At the spin-polarised G0W0@HSE06 (with PBEsol+U's spin-orbit coupling added) level, Mo2O3 [R-3c] shows a conduction-band-edge exchange splitting ΔEex (G₀W₀/HSE06 + SOC) of 0.00 eV, an Eg (HSE06+G0W0+SOC) of 2.73 eV and a separation between the CBM and the lowest empty d state in spin-orbit-corrected one-shot GW starting from HSE06 of 0.00 eV. At the spin-polarised G0W0@HSE06 (with PBEsol+U's spin-orbit coupling added) level, Fe2AlVO6 [R3] shows a conduction-band-edge exchange splitting ΔEex (G₀W₀/HSE06 + SOC) of 0.26 eV, an Eg (HSE06+G0W0+SOC) of 2.66 eV and a separation between the CBM and the lowest empty d state in spin-orbit-corrected one-shot GW starting from HSE06 of 0.00 eV.